Calculated properties

| Compound | Symmetry | System | Method | Remark | Computed minimum vertical band gap [eV] |
|---|---|---|---|---|---|
| BeGeSb2(110) | No. 122 | d_slab = 8.2 Å | HISS | - | 1.263 |
| YAlO3 | Pmc21 | - | HSEsol | - | 6.008 |
| MgRuO4 (magnesium ruthenium oxide) | No. 13 | (001) slab, d_slab = 10.1 Å | HSE06 | doubtful | 0.609 |
| potassium monophosphide(100) | No. 19 | d_slab = 9.0 Å | PBEsol | - | 0.242 |
| RhPCl2 | P3m1 | sheet, 3 layers | HISS | - | 2.655 |
| InGa5Te3Se3 | No. 8 | - | vdW-DF-cx | - | 0.990 |
| Ga2AsBi(110) | No. 122 | d_slab = 6.4 Å | EV93 | doubtful: the gap is so narrow that the bands may be crossed or inverted | 0.471 |
| pyrite-type iron ditelluride(001) | - | d_slab = 9.3 Å | HISS | - | 2.129 |